Calculated properties

Within DFT (r2SCAN), La$_2$RhPd [Amm2] is found to have a La 5d PDOS at E$_F$ (states/eV/La atom) of 0.70, a La 4f PDOS at E$_F$ (states/eV/La atom) of 0.066, a Rh 4d PDOS at E$_F$ (states/eV/Rh atom) of 0.17 and a Pd 4d PDOS at E$_F$ (states/eV/Pd atom) of 0.074.
Mg$_6$Cu$_2$Ag [Immm] was studied in DFT (r2SCAN), where its Cu 3d PDOS at E$_F$ (states/eV/Cu atom) equals 0.041 and its Ag 4d PDOS at E$_F$ (states/eV/Ag atom) equals 0.021.
Within DFT (r2SCAN), Zr$_6$PtAs$_2$ [P$\bar{6}$2m] is found to have a Zr 4d PDOS at E$_F$ (states/eV/Zr atom) of 0.79, a Pt 5d PDOS at E$_F$ (states/eV/Pt atom) of 0.18, an As 4s PDOS at E$_F$ (states/eV/As atom) of 0.009 and an As 4p PDOS at E$_F$ (states/eV/As atom) of 0.077.
Nb$_2$RhPd [P4/mmm] was studied in DFT (r2SCAN), where its Nb 4d PDOS at E$_F$ (states/eV/Nb atom) equals 1.12, its Rh 4d PDOS at E$_F$ (states/eV/Rh atom) equals 0.49 and its Pd 4d PDOS at E$_F$ (states/eV/Pd atom) equals 0.26.
Within DFT (r2SCAN), Ag$_5$Zn$_4$Al [P4/mmm] is found to have an Ag 4d PDOS at E$_F$ (states/eV/Ag atom) of 0.036, a Zn 3d PDOS at E$_F$ (states/eV/Zn atom) of 0.004 and an Al 3p PDOS at E$_F$ (states/eV/Al atom) of 0.29.
Within DFT (r2SCAN), CaIrGe$_2$ [Immm] is found to have a Ca 3d PDOS at E$_F$ (states/eV/Ca atom) of 0.37, an Ir 5d PDOS at E$_F$ (states/eV/Ir atom) of 0.54, a Ge 4s PDOS at E$_F$ (states/eV/Ge atom) of 0.039 and a Ge 4p PDOS at E$_F$ (states/eV/Ge atom) of 0.45.
Within DFT (r2SCAN), Y6IrSe5 [C2/m] is found to have an Y 4d PDOS at E$_F$ (states/eV/Y atom) of 0.88, an Ir 5d PDOS at E$_F$ (states/eV/Ir atom) of 0.19 and a Se 4p PDOS at E$_F$ (states/eV/Se atom) of 0.083.
Within DFT (r2SCAN), Ti$_2$Nb$_5$Mo [I4/mmm] is found to have a Ti 3d PDOS at E$_F$ (states/eV/Ti atom) of 1.53, a Nb 4d PDOS at E$_F$ (states/eV/Nb atom) of 1.15 and a Mo 4d PDOS at E$_F$ (states/eV/Mo atom) of 0.82.
ZrMnGa$_2$ [P4/mmm] was studied in DFT (r2SCAN), where its Zr 4d PDOS at E$_F$ (states/eV/Zr atom) equals 0.59, its Mn 3d PDOS at E$_F$ (states/eV/Mn atom) equals 0.56, its Ga 4s PDOS at E$_F$ (states/eV/Ga atom) equals 0.030 and its Ga 4p PDOS at E$_F$ (states/eV/Ga atom) equals 0.15.
La2RuRh3Ge4 [P-4m2] was studied in DFT (r2SCAN), where its La 5d PDOS at E$_F$ (states/eV/La atom) equals 0.53, its La 4f PDOS at E$_F$ (states/eV/La atom) equals 0.066, its Ru 4d PDOS at E$_F$ (states/eV/Ru atom) equals 0.46, its Rh 4d PDOS at E$_F$ (states/eV/Rh atom) equals 0.33, its Ge 4s PDOS at E$_F$ (states/eV/Ge atom) equals 0.023 and its Ge 4p PDOS at E$_F$ (states/eV/Ge atom) equals 0.19.
Ta$_2$S [P4/nmm] was studied in r2SCAN+rVV10, where its Ta 5d PDOS at E$_F$ (states/eV/Ta atom) equals 0.79 and its S 3p PDOS at E$_F$ (states/eV/S atom) equals 0.11.
Within DFT (r2SCAN), Mg4Pd15Sn [P4/mmm] is found to have a Pd 4d PDOS at E$_F$ (states/eV/Pd atom) of 0.91, a Sn 5s PDOS at E$_F$ (states/eV/Sn atom) of 0.13 and a Sn 5p PDOS at E$_F$ (states/eV/Sn atom) of 0.20.
Within DFT (r2SCAN), MgNiP [Pnma] is found to have a Ni 3d PDOS at E$_F$ (states/eV/Ni atom) of 0.65 and a P 3p PDOS at E$_F$ (states/eV/P atom) of 0.48.
Within DFT (r2SCAN), CaAg [Pm$\bar{3}$m] is found to have a Ca 3d PDOS at E$_F$ (states/eV/Ca atom) of 0.84 and an Ag 4d PDOS at E$_F$ (states/eV/Ag atom) of 0.030.
Within DFT (r2SCAN), ZrMn$_6$Si$_6$ [P6/mmm] is found to have a Zr 4d PDOS at E$_F$ (states/eV/Zr atom) of 0.37, a Mn 3d PDOS at E$_F$ (states/eV/Mn atom) of 0.31 and a Si 3p PDOS at E$_F$ (states/eV/Si atom) of 0.082.
Within DFT (r2SCAN), LaCo$_4$Ga [P6/mmm] is found to have a La 5d PDOS at E$_F$ (states/eV/La atom) of 0.52, a La 4f PDOS at E$_F$ (states/eV/La atom) of 0.073, a Co 3d PDOS at E$_F$ (states/eV/Co atom) of 0.71, a Ga 4s PDOS at E$_F$ (states/eV/Ga atom) of 0.037 and a Ga 4p PDOS at E$_F$ (states/eV/Ga atom) of 0.40.
Within r2SCAN+rVV10, KAuTe [P6$_3$/mmc] is found to have an Au 5d PDOS at E$_F$ (states/eV/Au atom) of 0.015, a Te 5s PDOS at E$_F$ (states/eV/Te atom) of 0.00 and a Te 5p PDOS at E$_F$ (states/eV/Te atom) of 0.038.
Within DFT (r2SCAN), Au$_2$ZnSb [C2/m] is found to have an Au 5d PDOS at E$_F$ (states/eV/Au atom) of 0.089, a Zn 3d PDOS at E$_F$ (states/eV/Zn atom) of 0.008, a Sb 5s PDOS at E$_F$ (states/eV/Sb atom) of 0.034 and a Sb 5p PDOS at E$_F$ (states/eV/Sb atom) of 0.61.
Within r2SCAN+U, Co6(P3O10)(P2O7)2 [P21/m] is found to have a Co 3d PDOS at E$_F$ (states/eV/Co atom) of 0.61, a P 3p PDOS at E$_F$ (states/eV/P atom) of 0.003 and an O 2p PDOS at E$_F$ (states/eV/O atom) of 0.089.
Within DFT (r2SCAN), LaRh2Si [Cmcm] is found to have a La 5d PDOS at E$_F$ (states/eV/La atom) of 0.40, a La 4f PDOS at E$_F$ (states/eV/La atom) of 0.054, a Rh 4d PDOS at E$_F$ (states/eV/Rh atom) of 0.32 and a Si 3p PDOS at E$_F$ (states/eV/Si atom) of 0.22.
Within r2SCAN+rVV10, YTe [P6$_3$/mmc] is found to have an Y 4d PDOS at E$_F$ (states/eV/Y atom) of 0.68, a Te 5s PDOS at E$_F$ (states/eV/Te atom) of 0.005 and a Te 5p PDOS at E$_F$ (states/eV/Te atom) of 0.044.
Within DFT (r2SCAN), FeNiPt$_2$ [P4/mmm] is found to have a Fe 3d PDOS at E$_F$ (states/eV/Fe atom) of 0.51, a Ni 3d PDOS at E$_F$ (states/eV/Ni atom) of 0.72 and a Pt 5d PDOS at E$_F$ (states/eV/Pt atom) of 0.31.
ScNiPdAl [F$\bar{4}$3m] was studied in DFT (r2SCAN), where its Sc 3d PDOS at E$_F$ (states/eV/Sc atom) equals 0.51, its Ni 3d PDOS at E$_F$ (states/eV/Ni atom) equals 0.58, its Pd 4d PDOS at E$_F$ (states/eV/Pd atom) equals 0.23 and its Al 3p PDOS at E$_F$ (states/eV/Al atom) equals 0.45.
Within DFT (r2SCAN), MnCo$_3$ [I4/mmm] is found to have a Mn 3d PDOS at E$_F$ (states/eV/Mn atom) of 0.31 and a Co 3d PDOS at E$_F$ (states/eV/Co atom) of 0.78.